When sulvanite Cu3VS4 (space group P-43m) is calculated with derived from the RPA on formation and cohesion (on r2SCAN's orbitals), the formation energy per S atom by the RPA is -1.29 eV.

When Zn₂SnS₄ (space group I-42m) is calculated with derived from the RPA on formation and cohesion (on r2SCAN's orbitals), the formation energy per S atom by the RPA is -1.37 eV.